trigonal Rh3NiGa2 [P-3m1], (11-20) slab, d_slab = 8.4 Å by r2SCAN meta-GGA → mean nearest-neighbour (NN) spacing 2.522 Å, extent of the slab's atomic coordinates along the surface normal 6.460 Å, separation of the closest pair of atoms 2.501 Å
orthorhombic Rh5Si3 [Pbam], (010) slab, d_slab = 15.2 Å by r2SCAN meta-GGA → mean nearest-neighbour (NN) spacing 2.364 Å, extent of the slab's atomic coordinates along the surface normal 14.36 Å, separation of the closest pair of atoms 2.299 Å
PdCuGa, (100) film, about 8 Å thick, with Pt for the outermost Cu by DFT (PBEsol) → mean nearest-neighbour (NN) spacing 2.530 Å, separation of the outermost nuclei along the surface normal 6.566 Å, distance from a substituent to the closest unsubstituted atom of the slab 2.478 Å
OsSbTe [P21/c], (110) surface, 8.9 Å film by r2SCAN meta-GGA → mean nearest-neighbour (NN) spacing 2.570 Å, extent of the slab's atomic coordinates along the surface normal 8.836 Å, separation of the closest pair of atoms 2.499 Å
tetragonal CaZr4Zn5 [P4/mmm], (110) slab, d_slab = 4.7 Å by r2SCAN meta-GGA → mean nearest-neighbour (NN) spacing 2.798 Å, extent of the slab's atomic coordinates along the surface normal 2.934 Å, separation of the closest pair of atoms 2.703 Å
hexagonal Hf2TiAl3 [P63/mmc], (10-10) slab, d_slab = 13.9 Å by r2SCAN meta-GGA → mean nearest-neighbour (NN) spacing 2.751 Å, extent of the slab's atomic coordinates along the surface normal 12.85 Å, separation of the closest pair of atoms 2.559 Å
tetragonal LaRhGeO [P4/nmm], (101) slab, d_slab = 11.1 Å by r2SCAN meta-GGA → mean nearest-neighbour (NN) spacing 2.334 Å, extent of the slab's atomic coordinates along the surface normal 10.01 Å, separation of the closest pair of atoms 2.224 Å
ceria (CeO2) [Fm-3m], (111) surface, 9.3 Å film by HSE06 hybrid DFT → mean nearest-neighbour (NN) spacing 2.303 Å, extent of the slab's atomic coordinates along the surface normal 7.681 Å, separation of the closest pair of atoms 2.293 Å
orthorhombic ScGe3 [Cmcm], (001) slab, d_slab = 5.7 Å by r2SCAN meta-GGA → mean nearest-neighbour (NN) spacing 2.575 Å, extent of the slab's atomic coordinates along the surface normal 4.092 Å, separation of the closest pair of atoms 2.431 Å
monoclinic Ba2Al [C2/m], (010) slab, d_slab = 9.1 Å by r2SCAN meta-GGA → mean nearest-neighbour (NN) spacing 3.205 Å, extent of the slab's atomic coordinates along the surface normal 6.058 Å, separation of the closest pair of atoms 2.668 Å
tetragonal MoCu [P4/mmm], (110) slab, d_slab = 5.4 Å by r2SCAN meta-GGA → mean nearest-neighbour (NN) spacing 2.502 Å, extent of the slab's atomic coordinates along the surface normal 3.448 Å, separation of the closest pair of atoms 2.498 Å
monoclinic AgCu [P21/m], (001) slab, d_slab = 17.9 Å by r2SCAN meta-GGA → mean nearest-neighbour (NN) spacing 2.565 Å, extent of the slab's atomic coordinates along the surface normal 16.67 Å, separation of the closest pair of atoms 2.465 Å
rhombohedral InNiF6 [R-3], (10-10) slab, d_slab = 7.3 Å by r2SCAN meta-GGA → mean nearest-neighbour (NN) spacing 1.850 Å, extent of the slab's atomic coordinates along the surface normal 8.645 Å, separation of the closest pair of atoms 1.709 Å
CaRuSn [P4/nmm], (100) surface, 13.5 Å film by r2SCAN meta-GGA → mean nearest-neighbour (NN) spacing 2.748 Å, extent of the slab's atomic coordinates along the surface normal 11.41 Å, separation of the closest pair of atoms 2.606 Å
tetragonal NpIr2Si2 [P4/nmm], (100) slab, d_slab = 8.2 Å by DFT (PBEsol) (remark: not the ground state) → mean nearest-neighbour (NN) spacing 2.497 Å, extent of the slab's atomic coordinates along the surface normal 6.364 Å, separation of the closest pair of atoms 2.361 Å
BaZnO2 [Pna21], (100) surface, 15.8 Å film by HSE06 hybrid DFT → mean nearest-neighbour (NN) spacing 2.066 Å, extent of the slab's atomic coordinates along the surface normal 15.65 Å, separation of the closest pair of atoms 1.866 Å
rhombohedral Mg2LaZn2Sn2 [R-3m], (11-20) slab, d_slab = 4.7 Å by r2SCAN meta-GGA → mean nearest-neighbour (NN) spacing 2.790 Å, extent of the slab's atomic coordinates along the surface normal 2.876 Å, separation of the closest pair of atoms 2.507 Å
TiMoSi4 [C2/m], (001) surface, 21.2 Å film by r2SCAN meta-GGA → mean nearest-neighbour (NN) spacing 2.469 Å, extent of the slab's atomic coordinates along the surface normal 19.71 Å, separation of the closest pair of atoms 2.388 Å
ScTa2Ga4, (101)-oriented film, about 13 Å thick, orientation given in the ordered crystal's axes, with aluminum in place of the outermost gallium by DFT (PBEsol) → mean nearest-neighbour (NN) spacing 2.677 Å, separation of the outermost nuclei along the surface normal 11.05 Å, distance from a substituent to the closest unsubstituted atom of the slab 2.713 Å
monoclinic Zr2N2O [C2/m], (010) slab, d_slab = 6.4 Å by HSE06 hybrid DFT → mean nearest-neighbour (NN) spacing 2.056 Å, extent of the slab's atomic coordinates along the surface normal 4.750 Å, separation of the closest pair of atoms 2.004 Å
ferberite (FeWO4) [P2/c], (001) surface, 7.4 Å film by r2SCAN meta-GGA → mean nearest-neighbour (NN) spacing 1.826 Å, extent of the slab's atomic coordinates along the surface normal 7.591 Å, separation of the closest pair of atoms 1.715 Å
monoclinic In2GaAlSe6 [C2/c], (110) slab, d_slab = 8.7 Å by HSE06 hybrid DFT → mean nearest-neighbour (NN) spacing 2.422 Å, extent of the slab's atomic coordinates along the surface normal 7.944 Å, separation of the closest pair of atoms 2.324 Å
orthorhombic Sc4CP2 [Pbam], (010) slab, d_slab = 10.3 Å by r2SCAN meta-GGA → mean nearest-neighbour (NN) spacing 2.370 Å, extent of the slab's atomic coordinates along the surface normal 9.221 Å, separation of the closest pair of atoms 2.204 Å
orthorhombic Mo2CoB2 [Immm], (100) slab, d_slab = 6.3 Å by r2SCAN meta-GGA → mean nearest-neighbour (NN) spacing 2.028 Å, extent of the slab's atomic coordinates along the surface normal 4.568 Å, separation of the closest pair of atoms 1.794 Å